DFT-PBEsol run on orthorhombic Cr1 Mo1 O12 W2 (Imm2) finished: mean atomic volume = 13.6 A^3/atom
WC run on hexagonal WP (tungsten phosphide) (P-6m2) finished: near-Fermi-level density of states (DOS, window half-width ≈ 0.2 eV) = 0.377 states/eV per atom, average Fermi velocity = 6.888 10⁵ m/s